DFT results

According to r²SCAN, Ba₂PbWO₆ in R-3 has a density of 7.83 g/cm³, an energy above competing phases of 63 meV/atom and a cohesive energy of 5.74 eV/atom.
According to r2SCAN+rVV10, Na₃VS₄ in P-43n has a magnetic moment of 0.00 μB per atom.
According to r2SCAN+rVV10, RbSbB6O12 in R-3 has a formation energy of -2.39 eV per atom.
According to r²SCAN, Na3InP2 in P21/c has a shear modulus of 22 GPa and a Young's modulus of 55 GPa.